Simulation summary

| compound | system | method | remark | common logarithm of the fraction of sites occupied by the intact molecule at equilibrium at 250 °C, disregarding reactions |
|---|---|---|---|---|
| OH-terminated amorphous SiO2 (4.1 OH nm⁻²) | dimethylbis(methylcyclopentadienyl)hafnium adsorbed on a full inhibitor layer of bis(dimethylamino)dimethylsilane (bound by SiMe2(NMe2)2 + H* → SiC4H12N* + C2H7N; 2.1 per nm²), 1.45 nm² cell, gas at 10 Pa | transition-state theory on r²SCAN+rVV10 | not checked against measurements; one patch of a glass that a learned potential made; the slab has a lower form; with estimated vibrations | -6.9 |